Simulation summary

Na2Be2Si3O9 (Pnma, #62) | DD-r²SCANH | theoretical Eg: 9.08 eV
La7Pt3 (P63mc, #186) | r²SCAN | theoretical Eg: 0.00 eV
RbTaF6 (P42/mcm, #132) | G0W0 with spin-orbit coupling | theoretical Eg: 11.23 eV
Bi2Cd2Zr3S11 (P-3m1, #164) | HSE06 | theoretical Eg: 1.33 eV
Ag6V2O7 (P1, #1) | HSE06 | theoretical Eg: 1.22 eV
Ca2BeN2 (Ibam, #72) | DD-RSH-CAM | theoretical Eg: 3.26 eV
MgSnO3 (R32, #155) | r²SCANh | theoretical Eg: 4.04 eV; vs measured: MgSnO3 (phase not stated): optical gap 3.38 eV (film, direct allowed, spray-deposited from 1:1 Mg:Sn solution, annealed at 500 C, Tauc plot)
Ba4CdZnP4 (I222, #23) | DD-RSH-CAM with spin-orbit coupling | theoretical Eg: 1.41 eV
Mn2NiIr (Pmmm, #47) | r²SCAN | theoretical Eg: 0.00 eV
ordered In0.25Al0.75As (Pmn21, #31) | r²SCAN | theoretical Eg: 1.77 eV
half-Heusler LiCdAs (F-43m), no spin | r²SCAN | theoretical Eg: 0.44 eV
YPd2O4 (I41/a, #88) | r²SCAN | theoretical Eg: 0.00 eV
Cs2PoBr6 (Fm-3m, #225) | DD-RSH-CAM with spin-orbit coupling | theoretical Eg: 3.34 eV
NaYTc2O6 (P21/m, #11) | r²SCAN | theoretical Eg: 1.30 eV
CaYScO4 (Imma, #74) | PBE | theoretical Eg: 3.88 eV
Li3RhIn2 (P-3m1, #164) | r²SCAN | theoretical Eg: 0.00 eV
Li5Mn3F12 (P1) | r²SCAN+U | theoretical Eg: 1.27 eV
MgCd2S3 (Immm, #71) | HSE06 with spin-orbit coupling | theoretical Eg: 1.66 eV
CuC4N3 (R-3c, #167) | r²SCAN+rVV10 | theoretical Eg: 1.94 eV
Sr2ScNbO6 (I4/m, #87) | HSE06 | theoretical Eg: 4.55 eV
cubic perovskite CsYbF3 (Pm-3m, #221) | r²SCAN+rVV10 | theoretical Eg: 0.00 eV
BiOBr (P213) | HSEsol | theoretical Eg: 3.49 eV; vs measured: BiOBr (PbFCl type, P4/nmm): band gap 2.64 eV
Li17Sr2 (R-3m, #166) | r²SCAN | theoretical Eg: 0.00 eV
K2P3 (Fmmm, #69) | an optimally tuned hybrid | theoretical Eg: 1.98 eV
Ca2BeCrN4 (I-4) | HSE06 | theoretical Eg: 2.58 eV
RbAlH2 (Cmcm, #63) | HSE06 | theoretical Eg: 1.63 eV
RbGeH3 (Pnma, #62) | HSE06 | theoretical Eg: 3.33 eV
Sr3Fe2O4Cl2 (I4/mmm, #139) | PBE | theoretical Eg: 0.00 eV
CaBeNF (I212121, #24) | r²SCANh | theoretical Eg: 4.07 eV
Sc8HfP (P63/mmc, #194) | r²SCAN | theoretical Eg: 0.00 eV
CdF2 (R-3m, #166) | HSE06 | theoretical Eg: 4.97 eV; vs measured: CdF2 (Fm-3m): band gap 8.0 eV (approximate)
Rb4Ra2SnAs4 (Cc, #9) | r²SCANh | theoretical Eg: 1.09 eV